When Be on Hf's site in monoclinic HfO2 in P21/c (net spin 1 μB at charge -1 and 0 μB at charge -2) is calculated with r2SCAN (remark: it has rearranged away from the named sites; one charge is never the lowest (negative U); this method missed its lab check), the transition level above valence band (-1/-2) is 0.31 eV and the transition level below conduction band (-1/-2) is 4.28 eV.